{"formula": "ScNi3Al2", "sg": "P-3m1", "case": "(01-12) surface", "xc": "the study of adsorption in HSE06+D4 (starting from r2SCAN's structures)", "adsorption energy of hydrogen from HSE06 with the D4 dispersion correction [eV]": -1.09, "adsorption energy of nitrogen from HSE06 with the D4 dispersion correction [eV]": -2.02, "difference in adsorption energies ΔE_ads(H) − ΔE_ads(N) from D4-corrected HSE06 [eV]": 0.93}
{"formula": "tetragonal lead molybdate", "sg": "I41/amd, No. 141", "xc": "r2SCAN0", "net magnetic moment μ [μB/atom]": 0.00}
{"formula": "monoclinic RbYSn2O6", "sg": "P21/c, No. 14", "xc": "r2SCAN+rVV10", "B0 [GPa]": 109}
{"formula": "BaSrTcO5", "sg": "Pnma", "xc": "DFT (r2SCAN)", "remark": "the magnetic order is undecided", "net magnetic moment μ [μB/atom]": 0.00}
{"formula": "ZrTiSi4(BH4)8F16", "sg": "C222", "xc": "r2SCAN+rVV10", "average volume per atom [Å3/atom]": 10.8}
{"formula": "monoclinic TlAg6Cu6Al11S24", "sg": "C2, No. 5", "case": "temperature: 300, carriers: electrons, doping: 19", "xc": "DFT (r2SCAN)", "effective polar phonon energy [meV]": 40, "longitudinal modulus used as AMSET input [GPa]": 113}
{"formula": "triclinic TlCd2InO2(OH)4F2", "sg": "P1, No. 1", "xc": "HSE06+D3", "ΔEf [eV per atom]": -1.37}
{"formula": "TcB3O8", "sg": "P21", "xc": "r2SCAN+rVV10", "modulus of elasticity in shear [GPa]": 27, "E [GPa]": 66}
{"formula": "cubic Y3Os4Ga8", "sg": "Pm-3m, No. 221", "xc": "DFT (r2SCAN)", "ΔEf [eV per atom]": -0.28}
{"formula": "tetragonal Nb4MoSi3", "sg": "I4/mcm, No. 140", "xc": "DFT (r2SCAN)", "ΔEf [eV per atom]": -0.67}
{"formula": "Ni24Ir5", "sg": "I-43m", "case": "(110) surface", "xc": "DFT (r2SCAN)", "work function Φ [eV]": 4.75}
{"formula": "orthorhombic Ga5Al6SbAs10", "sg": "Imm2, No. 44", "case": "interstitial hydrogen", "xc": "r2SCAN, against HSE06's band edges", "donor ionization energy ΔED from the conduction band edge [eV]": 1.07, "acceptor energy level EA measured from the top of the valence band [eV]": 0.23, "depth of the deepest CTL from the closest band edge [eV]": 0.23, "formation energy of H_i⁺ at the VBM [eV]": 1.74}
{"formula": "triclinic NaNi17CuIn36Sn5 (010) surface", "sg": "P1, No. 1", "xc": "DFT (r2SCAN)", "ΔE_ads of undissociated CO2 at the r²SCAN level [eV]": -0.54}
{"formula": "Li9B10C10", "sg": "R-3m", "xc": "r2SCAN+D4", "net magnetic moment μ [μB/atom]": 0.00}
{"formula": "monoclinic LiGe6(BF4)N6F6", "sg": "P21, No. 4", "xc": "a fit to the RPA's screening (on r2SCAN's bands)", "screening wave vector [Å⁻¹]": 1.29}
{"formula": "monoclinic Cs4Li3MgBiTe3 (001) surface", "sg": "C2/m, No. 12", "xc": "r2SCAN+rVV10", "ionization potential (semilocal DFT) [eV]": 1.89, "χ (semilocal DFT) [eV]": 0.25}
{"formula": "orthorhombic ZrNbTe4", "sg": "Cmcm, No. 63", "xc": "r2SCAN+D4", "net magnetic moment μ [μB/atom]": 0.00}
{"formula": "monoclinic NaCu3Hf2O6", "sg": "C2/m, No. 12", "xc": "DFT (r2SCAN)", "calculated band gap [eV]": 2.46}
{"formula": "Hf2Hg2B3", "sg": "P-3m1", "xc": "DFT (r2SCAN)", "average volume per atom [Å3/atom]": 14.1}
{"formula": "cubic Ba2BiScO6 (100) surface", "sg": "Fm-3m, No. 225", "case": "against: water", "xc": "r2SCAN+rVV10", "remark": "from the mean of two faces 1.6 eV apart; about 1.2 eV more on a face of like energy", "ionization potential (semilocal DFT) [eV]": 5.05, "χ (semilocal DFT) [eV]": 2.62}
{"formula": "cubic PdSn2 (111) surface", "sg": "Fm-3m, No. 225", "xc": "DFT (r2SCAN)", "surface energy σ [J/m2]": 0.59}
{"formula": "tetragonal B2AsP", "sg": "P-4m2, No. 115", "xc": "hybrid DFT (HSE06)", "calculated smallest direct gap [eV]": 2.00}
{"formula": "tetragonal Ac4Bi2MgO4", "sg": "I4/mmm, No. 139", "xc": "DFT (r2SCAN)", "mass density [g/cm3]": 9.18, "energy relative to competing phases [meV per atom]": 46, "E_coh [eV per atom]": 5.51}
{"formula": "monoclinic Cu2Ni2TeO6", "sg": "C2/m, No. 12", "xc": "r2SCAN+U", "mass density [g/cm3]": 5.61, "energy relative to competing phases [meV per atom]": 50}